{"formula": "Na2SnBr4", "sg": "Cmmm", "xc": "PBEsol", "remark": "doubtful", "mh* (harmonic average over directions) [m_e]": 1.330}
{"formula": "SbVO4", "sg": "I4_1/amd", "xc": "rSCAN", "mh* (harmonic average over directions) [m_e]": 0.468}
{"formula": "Ge2AsPSe2", "sg": "P-1", "xc": "LDA", "remark": "doubtful: the gap is so narrow that the bands may be inverted", "mh* (harmonic average over directions) [m_e]": 0.490}
{"formula": "LiLa2CuO2Te2", "sg": "P-4m2", "xc": "r2SCAN+D4", "mh* (harmonic average over directions) [m_e]": 0.522}
{"formula": "Sr2SI2", "sg": "P-3m1", "xc": "LDA", "mh* (harmonic average over directions) [m_e]": 0.602, "polycrystalline shear modulus in the Voigt-Reuss-Hill approximation [GPa]": 11.27, "Young's modulus (Voigt–Reuss–Hill average) [GPa]": 28.95, "elastic tensor component C11 [GPa]": 47.31, "elastic tensor component C12 [GPa]": 14.90}
{"formula": "GaAl4As3P2", "sg": "R3m", "xc": "optPBE-vdW", "mh* (harmonic average over directions) [m_e]": 0.272}
{"formula": "TlNaCu2Se2", "sg": "P-3m1", "xc": "TASK", "mh* (harmonic average over directions) [m_e]": 0.468}
{"formula": "Ba2CaSnSe2S2", "sg": "P2/m", "xc": "r2SCAN", "remark": "doubtful", "mh* (harmonic average over directions) [m_e]": 0.578}